DFT results

gaseous SnF(NH2)3⁺, doublet, cation of: triamidofluorotin / ωB97X-D3(BJ) / minimum Hirshfeld spin population on a single amido ligand 0.01 / maximum Hirshfeld spin population on a single amido ligand 0.95
gaseous ZrCl(NH2)3⁺, doublet, cation of: triamidochlorozirconium / ωB97X-D3(BJ) / minimum Hirshfeld spin population on a single amido ligand 0.02 / maximum Hirshfeld spin population on a single amido ligand 0.89
gaseous VO(NH2)2⁻, triplet, anion of: diamidooxovanadium / ωB97X-D3(BJ) / minimum Hirshfeld spin population on a single amido ligand 0.03 / maximum Hirshfeld spin population on a single amido ligand 0.05